DFT results

| crystal | case | theory | remark | quadrupole coupling C_Q of ¹⁷O [MHz] | field-gradient asymmetry η |
|---|---|---|---|---|---|
| amorphous In-Ga-Zn oxide (In:Ga:Zn = 1:3:6) | O atom (bonded to 2 Ga and 1 Zn; 2.25 Å from the defect) at interstitial H (charge -1; as a hydroxyl; nearest metals Zn at 2.5 Å, Zn at 2.6 Å, In at 2.7 Å, Ga at 3.0 Å and Zn at 3.0 Å) | DFT-r2SCAN | such values missed their lab check; a learned potential made the glass; it may ionize in a larger cell; metals trap two of the electrons, and in HSE06 such forms are almost never as stable as charge +1; includes a lasting rearrangement of the glass; the sign means little, as η is near 1 | -4.78 | 0.92 |